First-principles data

| compound | system | functional | remark | shortest bond length Ti-Si [Å] | longest bond length Ti-Si [Å] | bond length Ti-I (to the adsorbate) [Å] | bond length Ti-Hf (to the adsorbate) [Å] |
|---|---|---|---|---|---|---|---|
| bare (001) surface of C54-TiSi₂ | surface Ti atom (bonded to 8 Si, and to I and Hf of the adsorbate; level with the adsorbate-free surface's top heavy atom; one of 2 alike) beside intact adsorbed HfI4, coverage 0.64 per nm² | r2SCAN+rVV10 | the thin slab distorts; the surface is metastable, as it has a lower form | 2.58 | 2.88 | 2.84 | 3.23 |